rev-vdW-DF2 run on reaction cyclo[C(CHCH2)CHCHCHCH]* → cyclo[C(CCH2)CHCHCHCH]* + H* on Ru/Si-terminated CsCl-type RuSi(110) precovered with 14.4 Si per nm², cell cross-section 0.97 nm^2 (remark: not checked against measurements; the surface itself rearranges; the layer rearranges into a higher form than its reference, and a lower one may exist) finished: reaction energy (each species adsorbed separately) = 0.35 eV
r2SCAN+rVV10//rev-vdW-DF2 run on *HCHO → *HCO + *H on the Al/Ru-terminated RuAl(110) facet (remark: the same calculation in rev-vdW-DF2 missed its lab check; the slab's lower magnetic state isn't used) finished: activation barrier from the adsorbed reactant = 0.02 eV, energy of the transition state relative to the gas-phase reactant = -1.97 eV
BEEF-vdW on rescaled rev-vdW-DF2 geometries run on N-terminated (10-11) surface of epsilon-phase TaN containing one Rh-on-Ta point defect at a depth of 0.6 Å (remark: the same calculation in rev-vdW-DF2 missed its lab check on pure metals; reference state: metastable, as a structure with a displaced host atom lies lower) finished: segregation energy (from the like site 3.7 Å deep, negative if this site is favored) = -2.80 eV
DD-PBE0 on HSE06 geometries run on monoclinic gallia, sulfur-carbon pair (S_{O}–C_{O}), charge +1, spin 1/2, on the O site with 3 Ga at a mean 1.91 Å and the O site with 3 Ga at a mean 1.91 Å, about C1 symmetry, nucleus: O with 3 Ga at 1.84 to 1.92 Å, 2.9 Å from the atom with the most spin (remark: this charge is never the stable one) finished: isotropic ¹⁷O hyperfine coupling a = -13.4 MHz, axial ¹⁷O hyperfine coupling b (A∥ = a + 2b) = -4.90 MHz, quadrupole coupling eQVzz/h of ¹⁷O = 6.59 MHz, net spin on the atom (in its Voronoi cell) = 0.028 electrons
PBEsol on HSE06 geometries run on zinc-blende SiGe (F-43m), Se on Si's site, an ordered alloy, charge +1, spin 1/2, about Td symmetry, nucleus: Ge with 4 Si at 2.40 Å, 7.69 Å from the atom with the most spin, mean of 12 alike (remark: the isotropic part lacks core polarization) finished: isotropic ⁷³Ge hyperfine coupling a = -1.70 MHz, axial ⁷³Ge hyperfine coupling b (A∥ = a + 2b) = -0.10 MHz
DFT-r2SCAN run on zinc(II) oxide (ZnO), hydrogen-indium pair (H_{i}–In_{Zn}), total magnetization (μB): 1 for q = +1, 0 for q = 0, metastable minimum for q = 0 (remark: one charge is never the lowest (negative U); the pair isn't bound at some charges; one charge would lose its carrier to a band) finished: mass-weighted displacement ΔQ between the charge states (+1/0) = 3.24 amu^½ Å, largest displacement of an atom between the charge states (+1/0) = 0.42 Å
r2SCAN+rVV10 run on H-Si(110) surface with each top Si atom singly terminated, etch step (*Si)(*SiH)2Si• + ClF3(g) → (*Si)(*SiH)2SiF + ClF2(g) (the dangling bond taking F from ClF3), supercell cross-section 1.25 nm² (remark: its k-points omit Γ, so the gap may be too wide) finished: highest occupied level of the slab (before the step, relative to vacuum) = -5.07 eV, lowest unoccupied level of the slab (before the step, relative to vacuum) = -3.87 eV
HSE06 (partly with r2SCAN force constants) + T-matrix and Boltzmann transport run on 4H-silicon carbide, interstitial cobalt atom (Co_{i}), 4H stacking, charge +1, 2 unpaired electrons, free carriers not scattering phonons, defect concentration 1×10²⁰ /cm³, mean over directions (remark: the same calculation in r2SCAN missed its lab check on dopants that give free carriers; the defect's scattering is probably a little low; leaves out scattering by the defect's spin or reorientation) finished: reduction of the lattice thermal conductivity at 300 K = 56 %, added thermal resistivity at 300 K = 2.7 m K/kW
ωB97M-V//ωB97X-D3(BJ) run on Rh(PF3)4···CH4 product complex formed by gas-phase abstraction from RhH(PF3)4 by CH3, multiplicity: doublet (remark: not checked against measurements) finished: enthalpy at 298 K relative to the separated reactants = -123.0 kJ/mol
LAK on r2SCAN geometries run on InGaZnO4 (R3m) doped with hafnium to 4.9×10²⁰ atoms/cm³ (4% of the indium sites), Ga and Zn on distinct layers, neutral supercell dopants, host r2SCAN lattice constants, 3m site symmetry, SOC neglected (remark: not checked against measurements; another form is close in energy, and other methods may prefer it) finished: mean energy of the Hf d level in the conduction band (above the valence band edge) = 5.18 eV, bottom of the Hf d level in the conduction band (above the valence band edge) = 4.88 eV, top of the Hf d level in the conduction band (above the valence band edge) = 5.55 eV, filling of the Hf d level in the conduction band = 0.0 %, share on Hf of the Hf d level in the conduction band = 37 %
PBEsol ΔSCF on r2SCAN+rVV10 geometries run on hydroxyl-terminated bixbyite In2O3(111) with 3.4 bridging OH groups per square nanometer, N atom (in C4H13N2Si; bonded to 2 C and Si, and to In of the surface) of the adsorbed product of the step O-H* + SiH(NMe2)3 → O-SiH(NMe2)2* + HNMe2, at a coverage of 0.56/nm² (remark: not checked against measurements; the product may have lower forms) finished: core-level N 1s binding-energy shift (relative to N bonded to 2 C and Si in gaseous SiH(NMe2)3) = -0.37 eV
DFT-HSE06 run on rhombohedral lanthanum aluminum oxide, strontium-fluorine pair (Sr_{La}–F_{O}), lowest-energy structure taken separately for each charge (remark: rough, as the host's stress is far from linear; depends on the cell's size; not checked against measurements) finished: change in formation energy at a hydrostatic volume change of -1.5% (charge 0) = 12 meV, change in formation energy at a hydrostatic volume change of +1.5% (charge 0) = -16 meV, change in formation energy at +2% biaxial strain in the (001) plane (charge 0) = 352 meV
ωB97M-V/SMD//B3LYP-D4 run on Si-N bond scission by aqueous H3PO4 in Si(NH2)2(OH)-NHSiH3 (a model cluster for Si3N4), +1 explicit H2O, [etchant] = 1 M, associative route (remark: this method missed its lab check; the vibrations don't confirm a saddle) finished: electronic energy of the first transition state relative to the separated reactants (Si-O forms and H transfer) = -68.6 kJ/mol
r2SCAN+rVV10 on r2SCAN geometries run on an extra Ir atom in amorphous Zr2Al2O7, charge +1, mean over cells (remark: not checked against measurements; a learned potential made the glass; a lower path may be missing) finished: barrier to migrate 10 Å from its lowest site = 3.89 eV
PBEsol ΔSCF on r2SCAN+rVV10 geometries run on bare Rh(111), C atom (in CH3; bonded to 3 H, and to 3 Rh of the surface) of the adsorbed product of the step NMe2* → NMe* + CH3* (earlier: NMe2 is adsorbed alone), coverage 1.01 per nm² (remark: not checked against measurements; the product may have lower forms) finished: core-level C 1s binding-energy shift (relative to C bonded to 3 H and N in gaseous HNMe2, after adding the adsorbate-free surface's work function) = -1.96 eV
rev-vdW-DF2 run on isolated Rh adatom on clean m-HfO2(-111) (remark: the same calculation in r2SCAN+rVV10 missed its lab check on metal adatoms; the adatom is only metastable, as it can enter the surface; the adatom is metastable, as it's lower once it enters or rearranges the surface) finished: adsorption energy from the free atom (negative if bound) = -3.003 eV
ωB97M-V/SMD//B3LYP-D4 run on aqueous Si(OH)2F-OSiH3 + OH⁻ reaction (Si–O cleavage, SiO2 cluster model), 4 added explicit waters, c(etchant) = 1 mol/L, along the associative path (remark: this method missed its lab check) finished: gas-phase electronic part of the Gibbs energy barrier at 25 °C = 71.7 kJ/mol, continuum solvation part of the Gibbs energy barrier at 25 °C = -17.3 kJ/mol, zero-point part of the Gibbs energy barrier at 25 °C = -1.8 kJ/mol, thermal enthalpy part of the Gibbs energy barrier at 25 °C = -6.3 kJ/mol, entropic (-TΔS) part of the Gibbs energy barrier at 25 °C = 14.0 kJ/mol
HSE06 on r2SCAN+rVV10 geometries run on cation-codoped polar orthorhombic HfO2 containing Al (6.25% of cation sites) and Nb (6.25% of cation sites), (001) thin film, in-plane biaxial strain -2%, one Hf28Al2Nb2O64 quasirandom supercell, homogeneous ferroelectric switching with the path passing through the tetragonal polymorph (remark: the tetragonal structure is distorted) finished: calculated band gap (at the transition state) = 4.72 eV
DFT-r2SCAN run on amorphous InGaZnO4, O atom (bonded to 1 In, 1 Ga and 1 Zn; 3.58 Å from the defect) at an O vacancy (charge +2; the missing O was bonded to 1 In, 1 Ga and 2 Zn; nearest metals Zn at 1.9 Å, Ga at 2.0 Å, Zn at 2.4 Å, In at 2.5 Å and Ga at 3.2 Å) (remark: such values missed their lab check; a learned potential made the glass) finished: quadrupole coupling C_Q of ¹⁷O = 5.18 MHz, field-gradient asymmetry η = 0.56
DD-PBE0 on HSE06 geometries run on monoclinic zirconium oxide (P2_1/c, monoclinic), oxygen-chlorine pair (O_{i}–Cl_{O}), charge -2, spin 1/2, on the O site with 3 Zr at a mean 2.09 Å, about C1 symmetry, nucleus: Zr with 7 O at 2.05 to 2.28 Å, 5.63 Å from the atom with the most spin (remark: hardly checked against measurements for such a metal; much of the isotropic part may be the PAW potential's error; the isotropic part is numerically unsure by about 3 MHz; the orbital term is left out, and may be large; the isotropic part lacks core polarization) finished: isotropic ⁹¹Zr hyperfine coupling a = -5.11 MHz
optB88-vdW//rev-vdW-DF2 run on the reaction Ir(hfac)(CO)2* → Ir(hfac)(CO)* + CO* on Ir(211) precovered with 4.4 Al per nm², 1.82 nm² cell, hfac: hexafluoroacetylacetonate (remark: the same calculation in rev-vdW-DF2 missed its lab check on clean surfaces' barriers) finished: energy of the transition state relative to the gas-phase reactant = -5.33 eV
RPBE//rev-vdW-DF2 run on Ta(CH3)3Cl2* → Ta(CH2)(CH3)2Cl2* + H* on Al-terminated Al3Ta(110) with 17.2 Al/nm² preadsorbed, cell cross-section 1.4 nm^2 (remark: the barrier may be too high, as the path starts above the reactants' lowest state; a lower path, on which other bonds change too, may exist) finished: energy of the transition state relative to the gas-phase reactant = 2.26 eV
ωB97M-V//ωB97X-D3(BJ) run on protonolysis reaction SiHCl3(g) + CH3C(O)OH(g) → SiHCl2OC(CH3)(O)(g) + HCl(g) finished: reaction enthalpy at 298 K = -2.1 kJ/mol, Gibbs energy of reaction at 100 °C and 1 bar = 3.9 kJ/mol, Gibbs energy of reaction at 200 °C and 1 bar = 5.8 kJ/mol, Gibbs energy of reaction at 300 °C and 1 bar = 7.7 kJ/mol, Gibbs energy of reaction at 400 °C and 1 bar = 9.5 kJ/mol
TASK run on interstitial H near the Si2N2O/Si(001) interface, bonded to 2 Si (charge +1) or 1 Si (charge -1), 1.3 Å into Si from interface 2 (remark: one site in one model; the same calculation in HSE06 missed its lab check) finished: transition level above valence band of Si (+1/0) = 0.72 eV, transition level above valence band of Si (0/-1) = 0.72 eV